orthorhombic BaTeI in Immm by rVV10 → cell volume per atom 44 Å3/atom
tetragonal Mo3Cu2 in I4/mmm by SevenNet-l3i5 (machine-learned potential) (remark: doubtful: it relaxed to a cell whose proportions differ from the given one's by over 8%) → elastic tensor component C44 86.91 GPa, Poisson's ratio (Voigt–Reuss–Hill average) 0.381, polycrystalline longitudinal sound velocity 5.565 km s⁻¹, polycrystalline shear wave velocity 2.437 km s⁻¹, θ_D from elastic constants 334.9 K